First-principles data

PtCr2O8 (C2/m) was studied in r²SCAN+rVV10, where its cell volume per atom equals 12.5 A^3/atom. Within GGA-PBE, Co2Ga2Ge (P-4c2) is found to have a cell volume per atom of 13.9 A^3/atom. NaYSe2 (P2/m) was studied in r²SCAN, where its cell volume per atom equals 25.0 A^3/atom. Within r²SCAN, Ba3SrFe4O10 (C2) is found to have a cell volume per atom of 15.7 A^3/atom.